Simulation summary

crystal	functional	largest longitudinal e [C/m²]	largest longitudinal d [pC/N]	largest shear d [pC/N]	size of hydrostatic d [pC/N]	largest longitudinal g [mV m/N]	largest thickness coupling k2 [%]
alarsite (AlAsO4)	r2SCAN	0.19	4.6	9.3	0.0	103	1.5